Computed values

| Formula | Symmetry | System | Method | Result |
|---|---|---|---|---|
| c-BAs | - | K substituting for B | DD-RSH-CAM | K–As nearest-neighbour bond length for charge -1 2.51 Å; potassium displacement from the lattice site in the -1 charge state 1.01 Å; K–As nearest-neighbour bond length for charge -2 2.57 Å; potassium displacement from the lattice site in the -2 charge state 1.00 Å |
| InAl3As4 | P-43m | K on In's site, an ordered alloy | DFT (r2SCAN) | K–As nearest-neighbour bond length for charge 0 2.88 Å; potassium displacement from the lattice site in the 0 charge state 0.73 Å; K–As nearest-neighbour bond length for charge -1 2.81 Å; potassium displacement from the lattice site in the -1 charge state 0.53 Å; K–As nearest-neighbour bond length for charge -2 2.88 Å; potassium displacement from the lattice site in the -2 charge state 0.61 Å |